DFT results

compound; symmetry; system; theory; remark; energy of substitution [eV]
In2S2Se; I41md; P substituting for S, 1 in 16; vdW-DF-C09; doubtful: it includes the strain energy of another functional's geometry; 2.48